Calculated properties

MoPd4Cu in Pmmm by r²SCAN → product of resistivity and electron mean free path along the least favourable axis 16.3 ×10⁻¹⁶ Ω m²
FeAsSe in P21 by r²SCAN → density-of-states mass of conduction electrons 4.8 m_e, NC (300 K) 2.6e+20 cm⁻³, energy difference between the first and second conduction bands 0.00 eV, hole effective mass mh* 3.3 m_e, hole DOS mass mdh 4.1 m_e, valence band effective density of states Nv at 300 K 2.1e+20 cm⁻³
Y2Sc4Ge3O2 in I4/mmm by r²SCAN → atomic volume 18.9 Å³ per atom
Sr2Ag2F7 in C2/m by r²SCAN → average Bader volume per Ag atom 20.4 Å3, average Bader volume per Sr atom 18.4 Å3, average Bader volume per F atom 17.6 Å3
La4CuAl3 in P4/mmm by r²SCAN → hyperbolic bandwidth 0.00 eV, interband ε2 averaged over 800–2500 nm 34
Am2Zr2O7 pyrochlore by r²SCAN → atomic volume 13.8 Å³ per atom
SmCuPb in P63/mmc by r²SCAN → Sm 5d projected DOS at the Fermi level (states/eV per Sm atom) 0.54, Cu 3d projected DOS at the Fermi level (states/eV per Cu atom) 0.071, Pb 6s projected DOS at the Fermi level (states/eV per Pb atom) 0.006, Pb 6p projected DOS at the Fermi level (states/eV per Pb atom) 0.12
Cr2ZrO7 in Pnnm by r²SCAN+U → magnetisation μ0M 0.13 T, electron spin polarisation at εF 100 %
AlTe in P63/mmc by r²SCAN+rVV10 shifted to the HSE06 gap → ordinary index no at 589 nm (E ⊥ c) 3.10, refractive index along the c axis at 589 nm 2.89
Rb2BaH4 in I-42d by r²SCAN → conduction-band effective mass 1.10 m_e
Ti4Mo2Ga3C3 in C2/c by r²SCAN → Ti 3d electron count per atom (filled states) 2.8, DOS-weighted average of E − EF over occupied Ti 3d states -2.66 eV, Mo 4d electron count per atom (filled states) 5.1, DOS-weighted average of E − EF over occupied Mo 4d states -3.40 eV, Ga 4s electron count per atom (filled states) 1.2, DOS-weighted average of E − EF over occupied Ga 4s states -6.39 eV
Y2Nb4Ga3C3 in C2/c by r²SCAN → Fermi-level density of states 0.44 per eV per atom